{"formula": "BiSb2As5Te6", "sg": "Pm", "xc": "DFT (PBEsol)", "ΔH_mix relative to Bi3As5Te6 (Pm) and Sb3As5Te6 (Pm) [meV atom⁻¹]": 2.365}